{"compound": "amorphous Al2O3 layer between Ru(0001) electrodes", "method": "LAK", "remark": "one small model of the interface", "interfacial electron transfer into the electrode per unit area (Bader charge analysis) [per nm²]": 0.04}
{"compound": "amorphous ZrO2 layer between Pt(111) electrodes", "method": "LAK", "remark": "one small model of the interface; run without spin", "interfacial electron transfer into the electrode per unit area (Bader charge analysis) [per nm²]": 0.58}
{"compound": "a stack of amorphous Al2O3 between TiN(001) electrodes with 5.2 more O per nm²", "method": "r²SCAN", "remark": "one small model of the interface", "interfacial electron transfer into the electrode per unit area (Bader charge analysis) [per nm²]": -5.11}
{"compound": "MIM capacitor stack with an amorphous HfO2 dielectric and TaN(001) electrodes", "method": "HSE06", "remark": "one small model of the interface", "interfacial electron transfer into the electrode per unit area (Bader charge analysis) [per nm²]": -1.07}
{"compound": "Mo(110)/a-Al2O3/Mo(110) stack with 6.2 additional O atoms per nm²", "method": "LAK", "remark": "one small model of the interface", "interfacial electron transfer into the electrode per unit area (Bader charge analysis) [per nm²]": -7.82}
{"compound": "MIM capacitor stack with an amorphous ZrO2 dielectric and TiN(001) electrodes", "method": "LAK", "remark": "one small model of the interface", "interfacial electron transfer into the electrode per unit area (Bader charge analysis) [per nm²]": -1.25}
{"compound": "W(110)/a-HfO2/W(110) stack with 6.2 additional O atoms per nm²", "method": "r²SCAN", "remark": "one small model of the interface", "interfacial electron transfer into the electrode per unit area (Bader charge analysis) [per nm²]": -7.96}
{"compound": "a stack of amorphous SiO2 between Mo(110) electrodes with 1.8 more O per nm²", "method": "HSE06", "remark": "one small model of the interface", "interfacial electron transfer into the electrode per unit area (Bader charge analysis) [per nm²]": -4.63}
{"compound": "stack of monoclinic HfO2(010) between Pt(111) electrodes", "method": "HSE06", "remark": "one small model of the interface; run without spin", "interfacial electron transfer into the electrode per unit area (Bader charge analysis) [per nm²]": 0.69}